DFT results

When MgPt$_3$O$_6$ (space group Cmmm) is calculated with vdW-DF, the energy of formation is -1.1 eV per atom.

When HfZr$_2$C$_2$N (space group P3m1) is calculated with PBEsol, the energy of formation is -1.3 eV per atom.